crystal; system; theory; remark; shortest interfacial N-Co bond, adsorbate N to substrate Co [Å]
(3-aminopropyl)triethoxysilane adsorbed on bare Co(0001); coverage 0.68 per nm², intact; rev-vdW-DF2; at best metastable, as a reacted form is lower in r2SCAN+rVV10; 2.12